DFT results

β-SiC, substitutional Na on the C site, off-centre Na configuration, q = +3, n_def = 1 × 10^20 cm^-3, phonon–electron scattering omitted | r²SCAN + T-matrix and Boltzmann transport (remark: this method missed its lab check on dopants that give free carriers; the defect's scattering is probably a little low; rough, as an atom is too loosely held to be harmonic) | defect contribution to the mean phonon scattering rate at 2 THz 620 ns⁻¹ | defect contribution to the mean phonon scattering rate at 3 THz 24 ns⁻¹ | defect contribution to the mean phonon scattering rate at 4 THz 17 ns⁻¹ | defect contribution to the mean phonon scattering rate at 6 THz 41 ns⁻¹ | defect contribution to the mean phonon scattering rate at 8 THz 160 ns⁻¹ | defect contribution to the mean phonon scattering rate at 12 THz 150 ns⁻¹